{"formula": "SrIn5Ga", "sg": "P4/mmm", "xc": "DFT (r2SCAN)", "average volume per atom [A^3/atom]": 27.0}